Computed values

HZO (space group Pc), point defect Ta<sub>Hf</sub>, polar orthorhombic phase, Hf and Zr in alternate (001) planes, charge +1, atom: Hf with 7 O at 2.03 to 2.24 Å, 3.8 Å from the defect by DFT-r2SCAN → ground-state q<sub>Bader</sub>(Hf) 2.66 e, Bader charge difference Δq of Hf (defective minus pristine crystal) 0.00 e
monoclinic hafnia, Al<sub>Hf</sub>–V<sub>O</sub> center, charge state +1, at the O site coordinated by 3 Hf at 2.04–2.14 Å by DFT-r2SCAN → Hf Bader charge (one atom, 3.1 Å from the defect center) 2.60 e, Hf Bader charge (one atom, 3.2 Å from the defect center) 2.65 e, ⟨q<sub>Bader</sub>⟩ over 2 O atoms at 3.3 Å from the defect centre -1.33 e, Hf Bader charge (one atom, 3.3 Å from the defect center) 2.59 e, ⟨q<sub>Bader</sub>⟩ over 3 O atoms at 3.6 Å from the defect centre -1.32 e, O Bader charge (one atom, 3.7 Å from the defect center) -1.36 e
alpha-quartz SiO<sub>2</sub>(0001) bearing 9.7 geminal silanol groups per square nanometer, Hf atom (bonded to 4 I, and to O of the surface) of intact adsorbed HfI4, 0.70 nm⁻² coverage by r2SCAN on r2SCAN+rVV10 geometries → Bader atomic charge q(Hf) in the electronic ground state 2.05 e, Bader charge on Hf in the core-hole state, including the charge of the hole 1.81 e, Bader electron gain ΔN of the adsorbate in response to core ionization (overestimates the transferred charge) 0.12
amorphous HfO2 and amorphous SiO2 between TiN(001) electrodes with 1.7 more O per nm², Hf atom (bonded to 5 O at 2.02 to 2.19 Å, 1 F at 2.14 Å and 1 N at 2.19 Å; bonded to the added F; 2.2 Å into the amorphous HfO2 from the electrode's outer plane) at interstitial F (1.8 Å into the amorphous HfO2 from the electrode's outer plane) in a stack by DFT-r2SCAN (remark: one small model of the interface; includes a wider rearrangement of the stack) → net atomic charge of Hf from Bader analysis of the ground state 2.66 e, electron gain Δn at the core-hole site (bands within ~1 eV of E<sub>F</sub>) 0.49